Simulation summary

Ni₂PdIn₃ in Cmmm, at 12 GPa by DFT-r2SCAN → volume 16.7 Å³/atom
Ga3AlSb4 in Amm2 by DFT (LDA) → volume 28.0 Å³/atom